DFT (r2SCAN) predicts that Al3InAsSb3 (Cm) has a hole mass (harmonic mean over directions) of 0.182 m_e, a shear modulus (Hill average) of 31.97 GPa, a Young's modulus (Hill average) of 80.74 GPa, an energy of mixing from In4AsSb3 and Al4AsSb3 in the I-42m structure of 2.826 meV/atom, a Poisson's ratio (Hill average) of 0.263 and a Vickers hardness (empirical estimate) of 4.827 GPa.